| formula | space group | method | theoretical density [g cm⁻³] | E_hull (compound itself excluded from the hull) [meV/atom] | cohesive energy Ec [eV/atom] | measured |
|---|---|---|---|---|---|---|
| Bi1 Na1 O3 | Fd3̄m | r2SCAN meta-GGA | 6.01 | 70 | 3.58 | Bi1 Na1 O3 (R-3): density 6.5 g/cm³ (given as relative density) |